DFT results

rhombohedral Ta3Nb3Co7 (#160), W substituting for Ta (16-fold site), 1 in 12 by rev-vdW-DF2 (remark: doubtful: it includes the strain energy of another functional's geometry) => energy of substitution 0.58 eV
Sc2Mn3Al (R-3m), Lu substituting for Sc, 1 in 8 by MACE-MPA-0 (machine-learned potential) => energy of substitution 0.32 eV
MgCd3SeTe3 (Amm2), S substituting for Se, 1 in 4 by HSE06 => computed largest energy gap near the Fermi level 1.538 eV, computed E_LUMO − E_HOMO 1.538 eV
tetragonal Ag2Cu3 (#129) by r2SCAN => electronic density of states near the Fermi level (within about 0.2 eV) 0.300 states/eV per atom
tetragonal CaNiGe (#129), In substituting for Ge, 1 in 8 by vdW-DF2 => electronic density of states near the Fermi level (within about 0.4 eV) 0.805 states/eV per atom
monoclinic Sn2Si5 (#12), neutral Sn vacancy (next to 3 Si and 1 Sn), 42-atom cell, Sn-rich by PBEsol (remark: doubtful) => E_form 2.55 eV
tetragonal BaAl2Sn2 (#129), neutral antisite Al on the Sn sublattice (4-fold site), 30-atom cell, from the pure elements by HSE06 (remark: doubtful: it includes the strain energy of another functional's geometry) => E_form 0.38 eV
monoclinic Ca4IrZn (001) surface (#15), 8.2 Å film by HSE06 (remark: doubtful: it includes the strain energy of another functional's geometry) => specific surface energy 0.76 J/m²
orthorhombic Zr2IBr5 (#38), neutral antisite I on the Br sublattice (site 2 of 3), 32-atom cell, from the pure elements by r2SCAN+D3(BJ) => E_form 0.60 eV
orthorhombic La4Pt3Ag (#25), Pb substituting for Ag, 1 in 4 by PBEsol => energy of substitution -0.29 eV
cubic MgPt6Pd (#225), neutral Pd vacancy, 32-atom cell, from the pure elements by SG4 (remark: doubtful: it includes the strain energy of another functional's geometry) => E_form 2.08 eV
cubic FrK2As (110) surface (#225), 5.9 Å film by HSE06 => computed energy band gap 0.29 eV